Calculated properties

Calculations on MnSi2 (space group No. 140) with PET-OMat-S (machine-learned potential) yield a ΔH_f of -0.22 eV/atom.
Calculations on ZrPbCO (space group No. 156) with rev-vdW-DF2 yield a ΔH_f of -0.65 eV/atom.
With DFT (PBE), we obtain for Al8Ni7Co (space group No. 47) a ΔH_f of -0.65 eV/atom.
With PET-MAD-S 1.6 (machine-learned potential), we obtain for Al3BN4 (space group No. 156) a ΔH_f of -1.33 eV/atom.
With PET-OMAD-S (machine-learned potential), we obtain for Al2GaInN4 (space group No. 111) a ΔH_f of -0.85 eV/atom.
With SevenNet-l3i5 (machine-learned potential), we obtain for SnAl2BaO6 (space group No. 121) a ΔH_f of -2.32 eV/atom.
With DFT (r2SCAN), we obtain for AgCo2Ir (space group No. 156) (remark: doubtful: it includes the strain energy of another functional's geometry) a ΔH_f of 0.20 eV/atom.
With MS2, we obtain for LiCoPO4 (space group I-4) (remark: doubtful: it includes the strain energy of another functional's geometry) a ΔH_f of -2.14 eV/atom.
Measurements on CaSO4 (insoluble form, Cmcm) find a formation enthalpy of -1434.1 kJ/mol (298 K). Calculations on CaSO4 (space group Pmn21) with SevenNet-l3i5 (machine-learned potential) yield a ΔH_f of -2.18 eV/atom.
Calculations on GeSi2P4 (space group No. 11) with DFT (PBEsol) yield a ΔH_f of 0.14 eV/atom.
With PET-MAD-S 1.6 (machine-learned potential), we obtain for AlTlMg10 (space group No. 5) a ΔH_f of 0.00 eV/atom.
With PET-OMAD-S (machine-learned potential), we obtain for InCu (space group No. 123) (initial structure: P4/mmm) (remark: doubtful: it relaxed to a cell whose proportions differ from the given one's by over 8%) a ΔH_f of 0.13 eV/atom.
With PET-OMat-S (machine-learned potential), we obtain for PdCoSi2 (space group No. 4) a ΔH_f of -0.41 eV/atom.
With PET-MAD-S 1.6+D3(BJ) (machine-learned potential), we obtain for GaSc2YN4 (space group No. 10) a ΔH_f of -1.64 eV/atom.
With PBE+U, we obtain for Ni2AgNa13O9 (space group No. 143) a ΔH_f of -1.33 eV/atom.
Calculations on AlGaN2 (space group No. 156) (P3m1-ordered, unlike-pair fraction 12%) with DFT (LDA) (remark: doubtful: it includes the strain energy of another functional's geometry) yield a ΔH_f of -1.43 eV/atom.
Calculations on GaIn2P2Sb (space group No. 156) with DFT (PBEsol) yield a ΔH_f of -0.12 eV/atom.
Calculations on GeRuSi (space group F-43m) with DFT (PBEsol) yield a ΔH_f of -0.14 eV/atom.
Calculations on Cr2SSe (space group No. 99) with PET-OMat-S (machine-learned potential) (remark: doubtful: it includes the strain energy of another functional's geometry) yield a ΔH_f of -0.39 eV/atom.
With DFT (LDA), we obtain for MoTa (space group No. 166) (remark: doubtful: it includes the strain energy of another functional's geometry) a ΔH_f of -0.10 eV/atom.
Calculations on AlInO3 (space group No. 167) with DFT (r2SCAN) (remark: doubtful: it includes the strain energy of another functional's geometry) yield a ΔH_f of -2.46 eV/atom.
With DFT (LDA), we obtain for Hf2SiGeO8 (space group No. 44) (remark: doubtful: it includes the strain energy of another functional's geometry) a ΔH_f of -3.15 eV/atom.
With vdW-DF-C09, we obtain for ScB3N4 (space group No. 44) (remark: doubtful: it includes the strain energy of another functional's geometry) a ΔH_f of -0.77 eV/atom.
Calculations on Cd2SSe (space group P3m1) with DFT (PBEsol) (remark: doubtful: it includes the strain energy of another functional's geometry) yield a ΔH_f of -0.59 eV/atom.